Calculated properties

When Cd₄ZnS₄Se (space group R3m) (+1.2% biaxial strain in the (0001) plane) is calculated with rev-vdW-DF2, the strain energy is 2.049 meV/atom and the mean in-plane stress (negative in compression) is 1.092 GPa.
We ran DFT-r2SCAN on ordered PbS₀.₂₅Te₀.₇₅ (space group C2/m) (+1.5% uniaxial strain along [010]) and found that its strain energy is 1.152 meV/atom and its longitudinal stress in uniaxial tension (+) or compression (−) is 0.757 GPa.
When HgZnSSe (space group P3m1) (+3% biaxial strain in the (0001) plane) is calculated with DFT-r2SCAN, the strain energy is 12.30 meV/atom and the mean in-plane stress (negative in compression) is 2.629 GPa.
We ran DFT-PBEsol on SrPbTeO6 (space group P312) (+4.5% shear strain between [0001] and [11-20]) and found that its strain energy is 3.294 meV/atom and its shear stress σs is 1.496 GPa.
When ordered Ge₂.₅Si₀.₅N₄ (space group F4̄3m) (+1.5% biaxial strain in the (111) plane, other dimensions held) is calculated with DFT-PBEsol, the strain energy is 8.495 meV/atom and the mean in-plane stress (negative in compression) is 9.050 GPa.
When MoSiGe (space group P3₂12) (+1.5% biaxial strain in the (0001) plane) is calculated with DFT-r2SCAN, the strain energy is 7.038 meV/atom and the mean in-plane stress (negative in compression) is 5.143 GPa.
When Y₃Co₂Ga (space group P4/mmm) (-0.75% biaxial strain in the (001) plane) is calculated with SevenNet-l3i5 (machine-learned potential), the strain energy is 0.757 meV/atom and the mean in-plane stress (negative in compression) is -0.786 GPa.
We ran GFN1-xTB (tight binding) on anatase TiO₂ (space group I4₁/amd) (+3% shear strain between [100] and [001]) and found that its strain energy is 1.161 meV/atom and its shear stress σs is 1.298 GPa.
When B₅N₃PAs (space group Imm2) (+2.25% shear strain between [001] and [100]) is calculated with DFT-PBEsol, the strain energy is 3.176 meV/atom and the shear stress σs is 5.483 GPa.
When ZnIn₂Se₄ (space group P4̄2m) (+2% biaxial strain in the (001) plane, other dimensions held) is calculated with DFT (LDA), the strain energy is 6.230 meV/atom and the mean in-plane stress (negative in compression) is 1.856 GPa.
We ran DFT-r2SCAN on CuIn₃Sb₂Te₂ (space group P4̄m2) (-3% uniaxial strain along [100]) and found that its strain energy is 5.799 meV/atom and its longitudinal stress in uniaxial tension (+) or compression (−) is -1.886 GPa.
When In₃AlAs₂Sb₂ (space group P3m1) (+2% uniaxial strain along [0001], other dimensions held) is calculated with DFT-PBEsol, the strain energy is 3.724 meV/atom and the longitudinal stress in uniaxial tension (+) or compression (−) is 1.968 GPa.